Calculated properties

compound & symmetry & system & method & result \\
\hline
tetragonal Ruddlesden-Popper Sr₃Hf₂O₇ & - & - & HSE & energy of formation -3.3 eV per atom \\
Ga4 O9 Sb2 & Pbam & ion: Cu, by: interstitial, directions: 1 & r2SCAN (on a learned potential's structures, which DFT didn't relax again where its forces were small, with any size correction from that potential's own relaxations) & migration barrier for interstitial Cu along the easiest path 1.031 eV \\